Simulation summary

Within r²SCAN + T-matrix, a Pt dopant on a Si site in 3C-silicon carbide (charge +1, 1 unpaired electron) (remark: not checked against measurements; the defect's scattering is probably a little low; a charged defect's resonance can depend on the cell's size; leaves out scattering by the defect's spin or reorientation; rough, as its electronic state depends on the k-points; sensitive to a small gap between the defect's levels) is found to have a first (lowest) phonon-scattering resonance frequency, from phase shifts, whether sharp or broad of 2.2 THz.
Interstitial Pd in diamond cubic Si (Fd-3m) (neutral) was studied in PBEsol (partly with r²SCAN force constants) + T-matrix (remark: not checked against measurements; rough, as an atom is too loosely held to be harmonic), where its first (lowest) phonon-scattering resonance frequency, from phase shifts, whether sharp or broad equals 1.2 THz.